Simulation summary

vdW-DF2 predicts that Sb substituting for P (Sb(P)) (3-fold site) in Sr3Ag2Zn2P4 [P-3m1] (1 in every 12 substituted) (remark: doubtful: it includes the strain energy of another functional's geometry) has a ΔE_sub of 0.67 eV.
r2SCAN+rVV10 predicts that a neutral Ti vacancy defect (v(Ti)) in TiNi2Al [P6_3/mmc] (relative to the pure elements, supercell of 32 atoms) has a formation energy of 4.37 eV.
GAM predicts that a (10-10) slab of CrRh2 [P6_3/mmc] (thickness t = 6.9 Å) (remark: doubtful) has a magnetic moment per atom of 0.23 μB/atom.
TM gives a neutral Rh vacancy defect (v(Rh)) in MgRh2Si [Cmcm] (simulation box of 24 atoms) an electronic DOS in a window of about ±0.4 eV centered on the Fermi energy of 0.501 states/eV per atom.
HSE06 gives W4Ni11Pt [I-42m] an electronic DOS in a window of about ±0.4 eV centered on the Fermi energy of 0.321 states/eV per atom.
r2SCAN gives a (010) slab of Pb5SSe3Te [Cm] (thickness t = 6.5 Å) an E_vac − E_VBM of 4.73 eV.
r2SCAN gives Hf3Pd2NiGaAl2 [Amm2] a cell length a of 3.451 Å, a cell length b of 12.20 Å, a unit-cell parameter c of 7.097 Å, a volumetric mass density of 10.34 g/cc, an average nearest-neighbour interatomic distance of 2.616 Å and a minimum interatomic distance of 2.451 Å.
PBEsol gives MgCd2Te3 [P3m1] a calculated largest gap near EF of 1.000 eV and a calculated energy separation between the highest filled and lowest empty states of 1.000 eV.
r2SCAN predicts that a (100) slab of UO3 [P2_12_12_1] (thickness t = 5.2 Å) has an electron affinity of 5.70 eV.
HSE06 gives a neutral C vacancy defect (v(C)) in Sc3C [R-3m] (supercell of 36 atoms, under scandium-rich conditions) (remark: doubtful: it includes the strain energy of another functional's geometry) a formation energy of 0.23 eV.
DD-r2SCANH predicts that Ge substituting for In (Ge(In)) (site 2 of 2) in In2GaAl3P6 [Pm] (1 in every 4 substituted) (remark: doubtful) has a total magnetic moment per cell of 0.000 μ_B and a largest atomic spin magnetic moment of 0.000 μ_B.
HSE06 predicts that a (110) slab of MgSc3Ru2 [P4/mmm] (thickness t = 9.1 Å) (remark: doubtful) has an electronic DOS in a window of about ±0.2 eV centered on the Fermi energy of 0.586 states/eV per atom.